isotropic Eliashberg theory in r2SCAN gives Ti2AsTe2 (R-3m) a superconducting temperature by isotropic Eliashberg theory in r2SCAN of 0.0 K.

As measured, Ti2GeC (P63/mmc) has a superconducting temperature of 9.8 K (electrical resistance). isotropic Eliashberg theory in r2SCAN gives Ti2GeC MAX phase (P63/mmc) a superconducting temperature by isotropic Eliashberg theory in r2SCAN of 0.2 K.

isotropic Eliashberg theory in r2SCAN gives ZrMoN (P4/nmm) a superconducting temperature by isotropic Eliashberg theory in r2SCAN of 1.6 K.

isotropic Eliashberg theory in r2SCAN predicts that TiZn2In (P4/mmm) has a superconducting temperature by isotropic Eliashberg theory in r2SCAN of 0.0 K.

isotropic Eliashberg theory in r2SCAN predicts that Zr2MoIn (P4/mmm) has a superconducting temperature by isotropic Eliashberg theory in r2SCAN of 1.3 K.